First-principles data

According to r2SCAN+rVV10, SSe$_{8}$ [P2/c, monoclinic] (temperature: 300) has a lattice thermal conductivity in its best direction at 300 K by the Boltzmann equation in r2SCAN of 1.95 W/(m K), a mean lattice thermal conductivity with one isotope of each element at 300 K by the Boltzmann equation in r2SCAN of 0.96 W/(m K), a share of the heat-carrying phonons' scattering that is by four-phonon collisions at 300 K by the Boltzmann equation in r2SCAN of 21.1 %, a free path beyond which half of the heat is carried at 300 K by the Boltzmann equation in r2SCAN of 4.7 nm, a lattice thermal conductivity along a at 300 K by the Boltzmann equation in r2SCAN of 1.95 W/(m K) and a lattice thermal conductivity along b at 300 K by the Boltzmann equation in r2SCAN of 0.51 W/(m K).
According to r2SCAN, AlCuGa [F-43m, cubic] has a formation energy of -0.17 eV/atom.
At the r2SCAN level, the (001) facet of AsSn [C2/m, monoclinic] shows a surface energy of 0.07 J/m2.
According to r2SCAN, RuSe [P6$_{3}$/mmc, hexagonal] has a bulk modulus of 170 GPa.